DFT results

SiC [P6$_3$mc, no. 186], Na occupying an interstitial site at a (4,1) stacking fault lying in the (0001) plane, 4H polytype, Zhdanov notation read towards the Si face, charge state +1 by r2SCAN (VASP) → Bader charge of Na (on the lowest site near the fault's middle) 0.7 e, shortest Na-C distance (on the lowest site near the fault's middle) 2.087 Å
Mo$_3$Si [Pm-3n, no. 223], Na interstitial by DFT (r2SCAN) → Bader charge of Na 0.66 e, magnetic moment of Na 0 μB, relaxation volume 20.1 Å³, shortest Na-Mo distance 2.23 Å, shortest Na-Si distance 2.41 Å
Nb [Im-3m, no. 229], substitutional Na atom by DFT (r2SCAN) → Bader charge of Na 0.69 e, magnetic moment of Na 0 μB, relaxation volume 4.1 Å³, shortest Na-Nb distance 2.96 Å
WN [Pm-3m, no. 221], Na interstitial migration by DFT (r2SCAN) → Bader charge of Na (at the transition state) 0.79 e, magnetic moment of Na (at the transition state) 0.01 μB, relaxation volume (at the transition state) 12.5 Å³, shortest Na-N distance (at the transition state) 2.11 Å
HfB$_2$ [P6/mmm, no. 191], Na interstitial by DFT (r2SCAN) → Bader charge of Na 0.66 e, magnetic moment of Na 0 μB, relaxation volume 16.9 Å³, shortest Na-B distance 2.04 Å, shortest Na-Hf distance 2.14 Å